First-principles data

compound; symmetry; functional; average volume per atom [Å^3/atom]
Nb2W5; C2/m, monoclinic; PBEsol; 16.1